DFT results

HSE06 gives Ge₂ON₂ (Cc, #9) a computed direct band gap of 4.45 eV and a computed fundamental gap including spin–orbit effects of 4.25 eV.
HSE06 predicts that C₁₅H₁₈O₃ (C2, #5) has a computed direct band gap of 3.09 eV and a computed fundamental gap including spin–orbit effects of 3.06 eV.
r2SCAN+rVV10 gives C₂₈H₂₂Cl₂N₄O₈Re₂ (P1̄, #2) a computed direct band gap of 2.30 eV and a computed fundamental gap including spin–orbit effects of 2.21 eV.
HSE06 predicts that C₄H₈Li₂N₈O₁₀ (P1̄, #2) has a computed direct band gap of 4.01 eV and a computed fundamental gap including spin–orbit effects of 3.71 eV.
HSE06 gives Ba₅Cr₃O₁₂F (P6₃, #173) a computed direct band gap of 2.41 eV.
HSE06 gives Pt2IrO6 (C2/m) a computed direct band gap of 1.77 eV.
HSE06 predicts that Na₃MgHP₂O₈ (P1̄, #2) has a computed direct band gap of 6.94 eV and a computed fundamental gap including spin–orbit effects of 6.94 eV.
r2SCAN predicts that PuZn₃P₃ (Cmcm, #63) has a computed direct band gap of 0.40 eV and a computed fundamental gap including spin–orbit effects of 0.29 eV.